First-principles data

compound & symmetry & theory & remark & formation energy [eV per atom] \\
\hline
Ge2Ga2Te5 & P-3m1 & SevenNet-l3i5 (machine-learned potential) & doubtful: it includes the strain energy of another functional's geometry & -0.14 \\